Simulation summary

| compound | system | theory | remark | onset of the O K-edge absorption (where the cross-section reaches 0.25 Mb) [eV] | centroid of the O K-edge absorption (over 528 to 548 eV) [eV] | peak energy of the O K-edge absorption (1st of 3 peaks) [eV] | peak energy of the O K-edge absorption (2nd of 3 peaks) [eV] | peak energy of the O K-edge absorption (3rd of 3 peaks) [eV] |
|---|---|---|---|---|---|---|---|---|
| amorphous InGaZnO4 cooled from the melt at 3 K/ps | O atom (of a hydroxyl; neighbours Zn at 1.97 Å (which has 4 O), Zn at 2.05 Å (4 O), In at 2.23 Å (6 O); H at 0.988 Å; 0.99 Å from the defect) at interstitial H (charge +1; as a hydroxyl; nearest metals In at 2.3 Å, Zn at 2.4 Å, Zn at 2.4 Å, Ga at 2.7 Å and In at 2.8 Å), spectrum broadened by 1 eV, photon energies calibrated using the experimental ZnO peak | r²SCAN with half a core hole | such values missed their lab check; a learned potential made the glass; includes a lasting rearrangement of the glass | 533.73 | 540.24 | 535.0 | 537.6 | 540.8 |